Calculated properties

Task: estimate the transition-state theory on optB88-vdW//r²SCAN+rVV10 result for the reaction O-H* + HfI4 → O-HfI3* + HI at a full inhibitor layer of acetic acid (bound by AcOH + OH* → C2H3O2* + H2O; 3.4 per nm²) on amorphous SiO₂ with 4.1 OH/nm² (1.45 nm² cell, gas at 10 Pa) (remark: not checked against measurements; a higher saddle may lie on the way; an unconfirmed saddle; one patch of a glass that a learned potential made; the slab has a lower form; with estimated vibrations).
Answer: Arrhenius parameter Ea for the rate constant from the adsorbed state at 250 °C 0.79 eV, log10[k(250 °C)/s⁻¹] for the adsorbed precursor state reacting 5.5, common logarithm of the rate coefficient for the reverse process (per second) at 250 °C 8.2 and base-10 logarithm of the reactive sticking coefficient, 250 °C 0.0

Task: estimate the transition-state theory on rev-vdW-DF2//r²SCAN+rVV10 result for the reaction WF6 → WF5* + F* (opening one of the surface's Si-N bonds) on amorphous Si₃N₄ surface with 4.3 NH₂ nm⁻² and 4.3 NH nm⁻² (1.16 nm² cell, gas at 10 Pa) (remark: this method missed its lab check on sticking probabilities; a higher saddle may lie on the way; an unconfirmed saddle; its edge-sharing tetrahedra may be unusually reactive; one patch of a glass that a learned potential made; the adsorbed molecule has a nearly broken bond; the slab has a lower form; with estimated vibrations).
Answer: Arrhenius parameter Ea for the rate constant from the adsorbed state at 250 °C 0.72 eV, log10[k(250 °C)/s⁻¹] for the adsorbed precursor state reacting 9.0 and base-10 logarithm of the per-site forward rate in s⁻¹ at 250 °C, assuming no reverse reaction 2.9

Task: estimate the transition-state theory on optB88-vdW//r²SCAN+rVV10 result for the reaction HfCl4 → HfCl3* + Cl* at a full inhibitor layer of 3-hexyne (bound by hexyne → C6H9* + ½ H2; 3.2 per nm²) on clean (0001) surface of ruthenium (1.57 nm² cell, gas at 10 Pa) (remark: not checked against measurements; an unconfirmed saddle; with estimated vibrations).
Answer: Arrhenius parameter Ea for the rate constant from the adsorbed state at 250 °C 1.20 eV, log10[k(250 °C)/s⁻¹] for the adsorbed precursor state reacting 0.4, common logarithm of the rate coefficient for the reverse process (per second) at 250 °C 8.5 and base-10 logarithm of the per-site forward rate in s⁻¹ at 250 °C, assuming no reverse reaction -7.5

Q: What does transition-state theory on HSE06-D3(BJ)//r²SCAN+rVV10 give for the reaction O-H* + Hf(NMe2)4 → O-Hf(NMe2)3* + HNMe2 (Hf(NMe2)4 = tetrakis(dimethylamido)hafnium) at a full inhibitor layer of trimethoxy(phenyl)silane (bound by SiPh(OMe)3 + H* → SiC8H11O2* + CH4O; 2.5 per nm²), less one molecule per cell, on amorphous HfO₂ with 6.7 OH/nm² (1.19 nm² cell, gas at 10 Pa) (remark: not checked against measurements; a higher saddle may lie on the way; a surface atom is drawn up, over an unknown barrier; an unconfirmed saddle; one patch of a glass that a learned potential made; the reference layer relaxed to a lower form; with estimated vibrations)?
A: The Arrhenius parameter Ea for the rate constant from the adsorbed state at 250 °C is 1.08 eV, the log10[k(250 °C)/s⁻¹] for the adsorbed precursor state reacting is -0.2, the common logarithm of the rate coefficient for the reverse process (per second) at 250 °C is 8.7 and the base-10 logarithm of the reactive sticking coefficient, 250 °C is -10.2.